Computed values

r²SCAN predicts that C14 HfFe2 has an interband imaginary permittivity ε″ at 3 eV of 17 and an interband imaginary permittivity ε″ at 5 eV of 7.5.